Simulation summary

bare monoclinic HfO2(-111), surface Hf atom (bonded to 6 O, and to Cl of the adsorbate; 0.9 Å below the adsorbate-free surface's top heavy atom) beside the adsorbed product of the step SiMe3Cl → SiMe3* + Cl*, coverage 0.76 per nm²
functional: PBEsol ΔSCF on r2SCAN+rVV10 geometries
remark: its lab check passed, but had no case like this; the product may have lower forms; less sure for a transition metal in a compound
Hf 4f7/2 core-level shift with respect to the substrate line: 0.15 eV